[r2SCAN+U] strontium titanium molybdenum oxide Sr₃Ti₂MoO₉ in C2/m, No. 12: E_form = -3.18 eV/atom